DFT results

hafnium nitride (100) contact to thorium(IV) phosphide (100); r2SCAN+rVV10 with HSE06 band edges (remark: this method failed a lab check: a barrier's change between two metals on one substrate); barrier height ΦBn: -0.24 eV; barrier height ΦBp: 0.78 eV
4H-SiC (0001) with an ErAu2 overlayer; r2SCAN with HSE06 band edges (remark: this method failed its lab check; 4f levels left out); barrier height ΦBn: 1.36 eV; barrier height ΦBp: 1.77 eV
Pt(001) on HfO2(100) (polar orthorhombic hafnia structure); r2SCAN+rVV10 with HSE06 band edges; barrier height ΦBn: 2.72 eV; vs measured: Pt on HfO2: Schottky barrier for electrons = 3.3 eV (film, from band gap minus valence band offset, XPS)
tungsten mononitride (0001) contact to Zr2N2S (0001); r2SCAN+rVV10 with HSE06 band edges (remark: this method failed a lab check: a barrier's change between two metals on one substrate); barrier height ΦBn: -0.14 eV; barrier height ΦBp: 1.57 eV
gallium nitride (0001) with an Er5Ga3 overlayer; r2SCAN with HSE06 band edges (remark: this method failed its lab check; 4f levels left out); barrier height ΦBn: 0.40 eV; barrier height ΦBp: 2.76 eV
MgAg (111) contact to cobalt sulfarsenide (010); r2SCAN+rVV10 with HSE06 band edges (remark: this method failed a lab check: a barrier's change between two metals on one substrate); barrier height ΦBn: 0.79 eV; barrier height ΦBp: 0.99 eV
nickel monosilicide (011) contact to cadmium telluride (100); r2SCAN+rVV10 with HSE06 band edges (remark: this method failed a lab check: a barrier's change between two metals on one substrate); barrier height ΦBn: 0.67 eV; barrier height ΦBp: 0.63 eV
6H-SiC (0001) with a scandium arsenide overlayer; r2SCAN with HSE06 band edges (remark: this method failed its lab check); barrier height ΦBn: 1.01 eV; barrier height ΦBp: 1.90 eV
amorphous Ho0.7Al0.3O1.5 on GaN; r2SCAN with hybrid band edges (remark: a learned potential made the glass; this method failed a lab check: barrier for electrons; 4f levels left out); conduction band step from GaN to Ho0.7Al0.3O1.5: 1.572 eV
Fm-3m Pd(100) on I-42d MgSiAs2(110); r2SCAN+rVV10 with HSE06 band edges (remark: this method failed a lab check: a barrier's change between two metals on one substrate); barrier height ΦBn: 0.67 eV; barrier height ΦBp: 1.09 eV
LaCu2 (10-10) contact to lanthanum yttrium oxide (100); r2SCAN+rVV10 with HSE06 band edges (remark: this method failed a lab check: a barrier's change between two metals on one substrate); barrier height ΦBn: 2.14 eV; barrier height ΦBp: 4.22 eV
Ni2In3 on Ge(001); r2SCAN with HSE06 band edges (remark: this method failed its lab check); barrier height ΦBn: 0.63 eV; barrier height ΦBp: 0.03 eV
indium (101) in contact with zirconia (−111) (baddeleyite type); r2SCAN+rVV10 with HSE06 band edges; barrier height ΦBn: 1.08 eV
silicon (110) with a TiRh3 overlayer; r2SCAN with HSE06 band edges (remark: this method failed its lab check); barrier height ΦBn: 0.61 eV; barrier height ΦBp: 0.51 eV
Fm-3m Cu(111) on P63/mmc BN(0001); r2SCAN+rVV10 with HSE06 band edges (remark: this method failed a lab check: a barrier's change between two metals on one substrate); barrier height ΦBn: 2.63 eV; barrier height ΦBp: 2.89 eV
rhodium monotelluride (10-10) contact to red lead (100); r2SCAN+rVV10 with HSE06 band edges (remark: this method failed a lab check: a barrier's change between two metals on one substrate); barrier height ΦBn: 0.16 eV; barrier height ΦBp: 1.58 eV
Gd3Si5 on Si(001); r2SCAN with HSE06 band edges (remark: this method failed its lab check; 4f levels left out); barrier height ΦBn: 0.29 eV; barrier height ΦBp: 0.83 eV
P63/mmc Pt2B(10-10) on Pnma Sr2Sn(001); r2SCAN+rVV10 with HSE06 band edges (remark: this method failed a lab check: a barrier's change between two metals on one substrate); barrier height ΦBn: 0.61 eV; barrier height ΦBp: -0.09 eV
Cu3Au (111) contact to tungsten diselenide (0001); r2SCAN+rVV10 with HSE06 band edges (remark: this method failed a lab check: a barrier's change between two metals on one substrate); barrier height ΦBn: 0.51 eV; barrier height ΦBp: 0.91 eV
Pm-3m ScAl3(100) on Fm-3m CrN(100); r2SCAN+rVV10 with HSE06 band edges (remark: this method failed a lab check: a barrier's change between two metals on one substrate); barrier height ΦBn: 0.27 eV; barrier height ΦBp: 1.35 eV
aluminum arsenide (110) with a tantalum overlayer; r2SCAN with HSE06 band edges (remark: this method failed a lab check: a barrier's change between two contacts on one III–V crystal; this method failed a lab check: a barrier's change between two nitrides or other such compounds on Si or Ge); barrier height ΦBn: 0.83 eV; barrier height ΦBp: 1.17 eV
titanium aluminide (101) in contact with Sr-terminated orthorhombic perovskite-structured strontium hafnate (101); r2SCAN+rVV10 with HSE06 band edges; barrier height ΦBn: 1.58 eV
magnesium (0001) contact to 1L-MoSe2; r2SCAN+rVV10 with HSE06 band edges (remark: this method failed a lab check: a barrier's change between two contacts, against spectra); barrier height ΦBn: 0.584 eV; barrier height ΦBp: 1.221 eV
4H-SiC (0001) with an Au3In overlayer; r2SCAN with HSE06 band edges (remark: this method failed its lab check); barrier height ΦBn: 1.62 eV; barrier height ΦBp: 1.52 eV
zinc (0001) in contact with zirconia (110) (polar orthorhombic hafnia type); r2SCAN+rVV10 with HSE06 band edges; barrier height ΦBn: 1.92 eV
c-BN (001) with a ZrW2 overlayer; r2SCAN with HSE06 band edges (remark: this method failed its lab check); barrier height ΦBn: 3.33 eV; barrier height ΦBp: 2.45 eV
Fd-3m LuIr2(100) on I-42m Zr3GeO8(001); r2SCAN+rVV10 with HSE06 band edges (remark: this method failed a lab check: a barrier's change between two metals on one substrate); barrier height ΦBn: 1.92 eV; barrier height ΦBp: 3.80 eV
Pmmn Cu3Sn(001) on C2/m Al2O3(100); r2SCAN+rVV10 with HSE06 band edges (remark: this method failed a lab check: a barrier's change between two metals on one substrate); barrier height ΦBn: 2.77 eV; barrier height ΦBp: 3.87 eV
Pm-3m ScAl3(100) on P21/c ZrO2(111); r2SCAN+rVV10 with HSE06 band edges (remark: this method failed a lab check: a barrier's change between two metals on one substrate); barrier height ΦBn: 0.93 eV; barrier height ΦBp: 4.27 eV
AlGaAs2 (001) with an YAg overlayer; r2SCAN with HSE06 band edges (remark: this method failed its lab check); barrier height ΦBn: 0.24 eV; barrier height ΦBp: 1.49 eV
Te substituting for Ge or Si at the CoSi2(001)/Si0.5Ge0.5(001) interface, 1.62 x 10^14 cm^-2; r²SCAN (remark: a lone dopant may differ; an idealized interface; this method failed its lab check); Schottky barrier height for electrons, φBn: 0.31 eV; Schottky barrier height to p-type material, φBp: 0.29 eV
silicon (111) with a lanthanum overlayer; r2SCAN with HSE06 band edges; barrier height ΦBn: 0.13 eV; barrier height ΦBp: 0.99 eV; vs measured: La on Si: Schottky barrier for electrons = 0.4 eV (n-type), Schottky barrier for holes = 0.7 eV (p-type)